Calculated properties

ωB97M-V/C-PCM//B3LYP-D4 run on aqueous-phase reaction of F⁻ with the tin silicate model cluster SiF3–OSn(OH)3 that breaks the Si–O bond, microsolvated by 3 extra waters, 1 mol/L etchant, associative route (remark: this method missed its lab check; includes the metal's uptake of water; the metal may hold too few waters; forms with a further bridge, which can be much lower, were left out) finished: G(INT3, adduct) − G(separated reactants) at 25 °C = -87.8 kJ mol⁻¹, Gibbs free energy change from the separated reactants to the fourth intermediate (an adduct) at 25 °C = -84.6 kJ mol⁻¹, free energy of TS5 (Si-O bond breaking) at 25 °C with respect to the separated reactants = -55.4 kJ mol⁻¹, free energy of the product complex with respect to the isolated reactants at 25 °C = -63.1 kJ mol⁻¹
HSE06 run on α-quartz silicon dioxide, S–vacancy complex (S_O–Va_Si), charge +1, spin 1/2, about C1 symmetry, nucleus: O with 1 Si at 1.59 Å, 2.07 Å from the atom with the most spin (remark: this charge is never the stable one) finished: principal component of A(¹⁷O) with the smallest absolute value = -60.0 MHz, ¹⁷O A-tensor eigenvalue of intermediate magnitude = -60.8 MHz, ¹⁷O principal hyperfine coupling constant (largest in magnitude) = -205 MHz, core-polarisation term of the isotropic ¹⁷O HFCC = 39.8 MHz
r²SCAN + Landauer transport run on bcc-Mo Σ17(530)[001] STGB (solute: Ta), sitting substitutionally on Mo positions, solute excess counted as 3.46 solute atoms per nm² (remark: this method missed its lab check on pure metals' clean boundaries; may not be converged) finished: ΔRA relative to the clean boundary = 0.074 fΩ m², resistance–area product (RA) = 0.934 fΩ m², mean electron reflection probability = 52.8 %, G/A (Landauer) = 0.5655 ×10¹⁵ S/m²
HSE06 run on 4H-carborundum, Ga–S complex (Ga_Si–S_C), lowest-energy configuration for each charge state (remark: not checked against measurements) finished: lowest eigenvalue of the elastic dipole tensor in charge state +1, with the Fermi level at the VBM (positive for lattice expansion) = 16.3 eV, intermediate principal value of the force dipole tensor (elastic dipole, positive for dilation of the crystal) in the +1 charge state, EF at the valence band top = 19.4 eV, largest elastic dipole eigenvalue at charge +1, Fermi energy at the valence-band maximum (positive if the lattice expands) = 21.5 eV
harmonic transition-state theory on RPBE//rev-vdW-DF2 run on the reaction Al(C2H5)3Br* → Al(C2H5)3* + Br* on Al-terminated D023-ZrAl3(110) finished: log10 of the rate constant of the forward reaction in s⁻¹ at 200 °C = 8.9, log10 of the rate constant of the forward reaction in s⁻¹ at 300 °C = 9.7, log10 of the rate constant of the forward reaction in s⁻¹ at 400 °C = 10.2, common logarithm of the rate constant of the back reaction in s⁻¹ per site, at 300 °C and unit coverages = 9.2
HSE06 run on diamond cubic elemental silicon, S–Se complex (S_Si–Se_Si), charge +1, spin 1/2, about C3v symmetry, nucleus: Si with 3 Si at 2.33 to 2.35 Å and 1 Se at 2.41 Å, 4.77 Å from the atom with the most spin, mean of 3 alike (remark: probably depends on the cell's size; sensitive to the k-mesh; the isotropic part lacks core polarization) finished: ²⁹Si a_iso = -11.7 MHz, ²⁹Si anisotropic hyperfine parameter b (with A∥ = a + 2b) = -4.50 MHz
HSE06 run on 2H-MoTe2 (space group P63/mmc), interstitial Na (remark: a lower state may be missing; a less sure level; this method missed its lab check) finished: (0/1+) level relative to the valence band maximum = 1.10 eV, (0/1+) level's depth below the conduction band minimum = 0.11 eV
RPBE//rev-vdW-DF2 run on adsorbed SiH3SiH2 on CoSi(100) (mixed Co/Si termination, CO precoverage 3.4 nm⁻²), surface cell area 1.17 nm² (remark: the same calculation in rev-vdW-DF2 missed its lab check on clean surfaces) finished: ΔEf [SiH4(g)/H2(g) reference] = -1.50 eV, change in adsorbate binding energy from the clean surface (positive = weakened, negative = strengthened) = 0.01 eV